First-principles data

* K5AuAs2 [R-3m]: MACE-MPA-0 (machine-learned potential) (remark: without LO-TO splitting) top optical phonon 187 cm-1
* In$_2$GaB$_2$N$_5$ [R3m, No. 160]: PET-OMat-S (machine-learned potential) (remark: without LO-TO splitting) top optical phonon 1196 cm-1
* Sc$_5$As$_4$S [I4/mmm, No. 139]: DFT (PBEsol) (remark: without LO-TO splitting) top optical phonon 300 cm-1
* C8H6S2 [P21/c]: HSE06+D3(BJ) (remark: without LO-TO splitting) top optical phonon 3267 cm-1
* Sc2PtAl4Si2 [I4/mmm]: SevenNet-0 (machine-learned potential) (remark: without LO-TO splitting) top optical phonon 348 cm-1
* rutile GeO2 [P42/mnm], +1% uniaxial strain along [100]: DFT (PBEsol) (remark: without LO-TO splitting) top optical phonon 812 cm-1; vs experimental value: unstrained GeO2 (rutile, P42/mnm): highest zone-centre phonon 870 cm⁻¹ (single crystal, B2g, Raman)
* triclinic tetrathiafulvalene (C$_6$H$_4$S$_4$): HSE06+D3(BJ) (remark: doubtful: the cell isn't fully relaxed; without LO-TO splitting) top optical phonon 3251 cm-1
* C$_3$H$_5$N$_5$ [P2$_1$/c, No. 14], under an applied pressure of 4 GPa: PET-OMat-S+D3(BJ) (machine-learned potential) (remark: without LO-TO splitting) top optical phonon 3117 cm-1
* Ag$_2$ZnSnSe$_2$Te$_2$ [C2, No. 5]: PET-OMat-S (machine-learned potential) (remark: without LO-TO splitting) top optical phonon 199 cm-1
* Sc$_2$CrPd$_9$ [P4/mmm, No. 123]: PET-OMat-S (machine-learned potential) (remark: without LO-TO splitting) top optical phonon 203 cm-1
* CH3N3O2Se [P-1], at 8 GPa: r²SCAN+D3(BJ) (remark: without LO-TO splitting) top optical phonon 3250 cm-1
* C4H4N8O2 [P21/c], at 6 GPa: HSE06+D3(BJ) (remark: without LO-TO splitting) top optical phonon 3394 cm-1
* CH6F6N3As [R-3m]: rVV10 (remark: without LO-TO splitting) top optical phonon 3568 cm-1
* Ta$_5$Pb$_2$C$_3$ [R$\bar{3}$m, No. 166]: PET-OMAD-S (machine-learned potential) (remark: without LO-TO splitting) top optical phonon 656 cm-1
* Ba$_3$Sr$_3$Pb$_2$SbGe$_3$ [C2, No. 5]: SevenNet-0 (machine-learned potential) (remark: without LO-TO splitting) top optical phonon 122 cm-1
* TiNbO$_4$ [C2/m, No. 12]: SevenNet-0 (machine-learned potential) (remark: without LO-TO splitting) top optical phonon 559 cm-1